DFT results

MACE-MPA-0 (machine-learned potential) predicts that a neutral vacant platinum site (Va(Pt)) in orthorhombic HfPtSi2 in No. 31 (32-atom simulation cell, with respect to the elemental phases) has a formation energy of 1.66 eV.
DFT (PBEsol) predicts that neutral oxygen in an interstitial position (O(i)) in rhombohedral HgZnS2 in No. 160 (28-atom simulation cell, with respect to the elemental phases) has a formation energy of -0.34 eV.
DFT (PBEsol) predicts that a neutral vacant boron site (Va(B)) in hexagonal NaPt3B in No. 191 (30-atom simulation cell, with respect to the elemental phases) has a formation energy of 1.93 eV.
vdW-DF-cx gives a neutral Se vacancy in Cd3ZnSSe3 in R3m (32-atom cell, from the pure elements) (remark: doubtful: it includes the strain energy of another functional's geometry) a formation energy of 3.08 eV.
DFT (PBE) predicts that a neutral W vacancy in WMoO6 in P4mm (32-atom cell, from the pure elements) (remark: doubtful) has a formation energy of 17.07 eV.
SevenNet-0 (machine-learned potential) gives a neutral vacant silicon site (Va(Si)) (site 1 of 2) in tetragonal LuSi2TaO8 in No. 82 (24-atom simulation cell, with respect to the elemental phases) a formation energy of 12.71 eV.
LAK predicts that neutral lithium on the silver site (Li(Ag)) in cubic Li3Ag in No. 225 (32-site supercell, μ_Ag at the Ag-rich limit) (remark: doubtful: it includes the strain energy of another functional's geometry) has a formation energy of 0.70 eV.
optB86b-vdW gives neutral lithium in an interstitial position (Li(i)) in SC16 gallium arsenide (32-site supercell, μ_As at the As-rich limit) (remark: doubtful: it includes the strain energy of another functional's geometry) a formation energy of 0.57 eV.
AM05 gives a neutral O interstitial in Ag2BiO3 in Pc (24-atom cell, from the pure elements) (remark: doubtful: it includes the strain energy of another functional's geometry) a formation energy of 0.99 eV.
PET-MAD-S 1.6 (machine-learned potential) predicts that neutral arsenic on the aluminum site (As(Al)) in rhombohedral In3AlAsSb3 in No. 160 (32-atom simulation cell, with respect to the elemental phases) has a formation energy of 0.52 eV.
SCAN predicts that neutral copper in an interstitial position (Cu(i)) in β-germanium nitride (28-site supercell, μ_Ge at the Ge-rich limit) (remark: doubtful: it includes the strain energy of another functional's geometry) has a formation energy of 3.66 eV.
DFT (PBE) gives a neutral vacant silicon site (Va(Si)) (site 2 of 3) in triclinic Sn2Si3C2Ge3 in No. 1 (30-atom simulation cell, with respect to the elemental phases) a formation energy of 2.52 eV.
revPBE predicts that a neutral magnesium interstitial (Mg(i)) in trigonal MgAl2 in No. 164 (24-site supercell, μ_Al at the Al-rich limit) (remark: doubtful: it includes the strain energy of another functional's geometry) has a formation energy of 3.59 eV.
DFT (PBEsol) gives neutral germanium on the silicon site (Ge(Si)) (site 3 of 3) in monoclinic Ge7Si3 in No. 8 (30-site supercell, μ_Si at the Si-rich limit) a formation energy of -0.08 eV.
SevenNet-0 (machine-learned potential) predicts that a neutral rhenium interstitial (Re(i)) in trigonal MoReS3Te in No. 156 (24-atom simulation cell, with respect to the elemental phases) (remark: doubtful: it includes the strain energy of another functional's geometry) has a formation energy of 1.90 eV.
DFT (PBE) predicts that neutral hydrogen in an interstitial position (H(i)) in double perovskite barium magnesium tungstate in No. 225 (30-atom simulation cell, with respect to the elemental phases) has a formation energy of 1.68 eV.